r2SCAN meta-GGA run on Co4CuAgSn8 (C2/m, No. 12) finished: density of states within about 0.4 eV of the Fermi level = 0.578 states/eV per atom, energy of mixing from Co2CuSn4 and Co2AgSn4 in the R-3m structure = 8.371 meV/atom
MACE-MPA-0 (machine-learned potential) run on BaMn2PAs (I4mm, No. 107) finished: volume = 19.5 Å³/atom